First-principles data

When orthorhombic Sn₂CuNi (space group Pmma) is calculated with SevenNet-l3i5 (machine-learned potential), the ΔHf is -0.13 eV/atom.